Calculated properties

formula; case; theory; remark; harmonic frequency ω [1/cm]
(001) face of silicon (2×1 structure, rest of the surface covered with H); band of the symmetric C-H stretch of CH3 bonded to Si (one mode per cell) at the reacting site after the step SiH3CH3(g) → SiH3* + CH3* (at the two atoms of one dimer (bare Si and bare Si)), computational cell 2.4 nm² in area; PBEsol; the product may have lower forms; 2954